## MgCu3O4 [Pmm2, #25]
r2SCAN+U results
density: 5.83 g/cm³
energy above competing phases: 39 meV/atom

## RuB [P6_3/mmc, #194]
r2SCAN results
volume: 10 Å³ per atom

## RhLaS3 [Pnma, #62]
r2SCAN+rVV10 results
bulk modulus: 104 GPa

## (100) SrTe surface [P4/nmm, #129]
r2SCAN+rVV10 results
surface energy: 0.5 J/m²

## CuBSeS [I212121]
HSE06 results
calculated band gap: 2.6 eV

## ZnGaCN3 [P-42_1m, #113]
r2SCAN+rVV10 results
magnetic moment: 0.0 μB per atom

## RhInSrO4 [P2_1/c, #14]
r2SCAN results
formation energy: -1.9 eV per atom

## CoTa3B4 [Cmcm, #63]
r2SCAN results
density: 13.00 g/cm³
energy above competing phases: 16 meV/atom
cohesive energy: 7.41 eV/atom
states at Fermi level: 0.26 per eV per atom